Computed values

clean α-Al2O3(0001), surface Al atom (bonded to 3 O, and to S of the adsorbate; 0.3 Å above the adsorbate-free surface's top heavy atom) beside intact adsorbed H2S, adsorbed at an areal density of 0.73/nm² by r2SCAN ΔSCF on r2SCAN+rVV10 geometries (remark: its lab check passed, but had no case like this; its calibration, in a metal, may not carry over; at best metastable, as a reacted form is lower) → Al 2p3/2 core-level binding energy (CLBE, from the surface's pre-adsorption vacuum level, aligned to one measured peak) 78.59 eV
pristine NiAl (110) facet, surface Al atom (bonded to 6 Ni and 2 Al, and to Cl of the adsorbate; 0.2 Å above the adsorbate-free surface's top heavy atom; one of 2 alike) beside intact adsorbed MoO2Cl2, adsorbed at an areal density of 1.08/nm² by RPBE ΔSCF on r2SCAN+rVV10 geometries (remark: its lab check passed, but had no case like this; its calibration, in a metal, may not carry over) → binding energy of the Al 2p3/2 photoemission line (zero at the Fermi level, calibrated using one measured line) 72.91 eV
pristine RuAl (110) facet, surface Al atom (bonded to 6 Ru and 3 Al, and to O of the adsorbate; level with the adsorbate-free surface's top heavy atom) beside intact adsorbed OH, adsorbed at an areal density of 1.00/nm² by PBEsol ΔSCF on r2SCAN+rVV10 geometries (remark: its lab check passed, but had no case like this; its calibration, in a metal, may not carry over) → binding energy of the Al 2p3/2 photoemission line (zero at the Fermi level, calibrated using one measured line) 72.35 eV